First-principles data

At the r²SCAN+U level, Pr4V5Si4O22 [P-1] shows a 24 component of the elastic stiffness tensor in Voigt notation of 4.6 GPa, a 25 component of the elastic stiffness tensor in Voigt notation of 3.4 GPa, a 26 component of the elastic stiffness tensor in Voigt notation of 0.9 GPa, a 34 component of the elastic stiffness tensor in Voigt notation of 2.4 GPa, a 35 component of the elastic stiffness tensor in Voigt notation of 0.2 GPa and a 36 component of the elastic stiffness tensor in Voigt notation of -0.4 GPa.